First-principles data

crystal, space group, system, theory, average bond length from Co to its 12 closest atoms [angstrom]
CoRhPt₄, Cmmm, periodic 1/1 multilayer, r2SCAN, 2.704